DFT results

formula & case & functional & remark & substrate workfunction (WF) before SAM deposition [eV] \\
\hline
clean Ta(110) & ordered monolayer of the phosphonic acid C12H24F3O3P (R-PO(OH)2 → RPO3H* + ½ H2, R = 12,12,12-trifluorododecyl), coverage 4.35 molecules nm⁻², 1 per surface cell & optB88-vdW on rev-vdW-DF2 geometries & not checked against measurements; noisy by about 0.05 eV & 4.99 \\
clean Al(111) & ordered monolayer of the phosphonic acid C6H7O3P (R-PO(OH)2 → RPO3H* + ½ H2, R = phenyl), coverage 4.84 molecules nm⁻², 2 per surface cell & rev-vdW-DF2 & not checked against measurements & 4.26 \\
clean Ir(111) & ordered monolayer of the carboxylic acid C13H10O2 (R-COOH → RCOO* + ½ H2, R = biphenyl-4-yl), coverage 3.93 molecules nm⁻², 2 per surface cell & BEEF-vdW on rev-vdW-DF2 geometries & not checked against measurements & 5.73 \\
clean Ti(0001) & ordered monolayer of the thiol C12H26S (R-SH → RS* + ½ H2, R = dodecyl), coverage 5.39 molecules nm⁻², 2 per surface cell & BEEF-vdW on rev-vdW-DF2 geometries & not checked against measurements; r2SCAN+rVV10's magnetism here may be an artefact & 4.53 \\